Crystal  Symmetry  Theory  Calculated E<sub>gap</sub> [eV]
WMoN  C2/m  DFT-LDA  0.00